Computed values

Task: estimate the PBEsol result for TiGeO4 (R-3m) (on the lattice of SnGeO4).
Answer: calculated smallest direct gap 3.470 eV

Task: estimate the PBEsol result for SnSi2Ge3 (Imm2, no. 44) (+2.4% equibiaxial strain in (001), other strain components zero).
Answer: ΔE vs. the undeformed cell 12.46 meV atom⁻¹ and average in-plane normal stress (+ tensile, − compressive) 3.492 GPa

Task: estimate the PBE result for TaZrSiGe (Pmmm, no. 47) (external pressure of 8 GPa).
Answer: average DOS within approximately ±0.2 eV of the Fermi level 0.450 states/eV per atom

Q: What does PET-OMat-S (machine-learned potential) give for HgSnS2 (P-6m2, no. 187) (remark: doubtful: it includes the strain energy of another functional's geometry)?
A: The E_form is -0.1 eV/atom.

Q: What does rev-vdW-DF2 give for Sc3InO6 (Pm, no. 6) (external pressure of 4 GPa) (remark: doubtful)?
A: The hole conductivity effective mass (directional harmonic mean) is 1.366 m₀.

Task: estimate the PBE result for HfGeSi2O8 (I-4m2, no. 119) (ε_biax = +0.8% in the (001) plane).
Answer: ΔE vs. the undeformed cell 1.212 meV atom⁻¹ and average in-plane normal stress (+ tensile, − compressive) 2.225 GPa

Task: estimate the PBE result for eta-Sn4Au (Ccce, no. 68) (ε_biax = -1.2% in the (100) plane).
Answer: average DOS within approximately ±0.2 eV of the Fermi level 0.440 states/eV per atom, ΔE vs. the undeformed cell 1.645 meV atom⁻¹ and average in-plane normal stress (+ tensile, − compressive) -0.987 GPa

Q: What does rSCAN give for Pd2Ni2GeSi3 (Pm)?
A: The average DOS within approximately ±0.2 eV of the Fermi level is 0.283 states/eV per atom.

Q: What does LDA give for Na2TaNbO6 (Amm2) (+2.4% uniaxial strain along [010])?
A: The calculated smallest direct gap is 2.633 eV.

Q: What does PBEsol give for Ti2Ag5F13 (C2/m, no. 12) (ε_biax = +1% in the (001) plane)?
A: The me* is 0.86 m₀.

Q: What does SevenNet-0 (machine-learned potential) give for Pd4CaSrAs4 (C2/m, no. 12)?
A: The frequency of the lowest Γ-point optical mode (negative values denote imaginary frequencies) is 17.93 cm^-1.

Q: What does PBEsol give for RuCoNi (Cm) (-1.2% biaxial strain in the (100) plane)?
A: The magnetic moment is 0.6 Bohr magnetons per atom.

Q: What does PBEsol give for InGaAlSb3 (P3m1) (+3.6% uniaxial strain along [11-20]) (remark: without LO-TO splitting)?
A: The highest-frequency Γ mode without LO–TO splitting is 308 cm^-1.

Task: estimate the rigid-ion Morse (force field) result for Ni3CoO4 (Cmmm, no. 65) ([001] axis strained uniaxially by +2%).
Answer: ΔE vs. the undeformed cell 3.078 meV atom⁻¹ and uniaxial stress (tension positive) 5.245 GPa

Q: What does HSE06@PBE give for HfZrO4 (HZO) (Pc, no. 7) (uniaxial ε_[001] = +2.25%, ε⊥ = 0)?
A: The calculated smallest direct gap is 5.811 eV.

Task: estimate the PBE result for orthorhombic perovskite barium titanate (-2.4% equibiaxial strain in (001), other strain components zero).
Answer: ΔE vs. the undeformed cell 17.08 meV atom⁻¹ and average in-plane normal stress (+ tensile, − compressive) -8.867 GPa

Q: What does revTPSS give for ZrHfCa2O6 (P4/mmm, no. 123) (remark: doubtful)?
A: The hole conductivity effective mass (directional harmonic mean) is 1.255 m₀.

Task: estimate the r2SCAN result for Si4GeC3 (P-43m, no. 215) (remark: doubtful).
Answer: average DOS within approximately ±0.2 eV of the Fermi level 0.091 states/eV per atom

Q: What does PBE give for Al5InP6 (P31m, no. 157)?
A: The elastic constant C13 is 39.16 GPa, the elastic constant C33 is 161.4 GPa, the elastic constant C44 is 35.40 GPa, the νH is 0.269, the theoretical Vickers hardness (Hv, empirical model) is 6.475 GPa and the longitudinal acoustic velocity (polycrystalline average) is 6.985 km s⁻¹.

Q: What does r2SCAN give for L10 FePd (P4/mmm) (at 5 GPa)?
A: The calculated bandgap energy is 0.0 eV.

Q: What does rigid-ion Morse (force field) give for TiSnBa2O6 (P4/mmm, no. 123) (ε_biax = +1.5% in the (001) plane)?
A: The average volume per atom is 14 A^3/atom.

Q: What does PET-OMat-S (machine-learned potential) give for Nb3Si3C5 (Cm, no. 8)?
A: The K0 is 210 GPa.

Q: What does LDA give for GaSc2YN4 (I4/mmm, no. 139) (ε_biax = -2% in the (100) plane)?
A: The calculated smallest direct gap is 0.283 eV.

Q: What does PBE give for Ga2InScO6 (R3, no. 146) (ε_biax = +1.6% in the (0001) plane)?
A: The ΔE vs. the undeformed cell is 6.002 meV atom⁻¹ and the average in-plane normal stress (+ tensile, − compressive) is 5.460 GPa.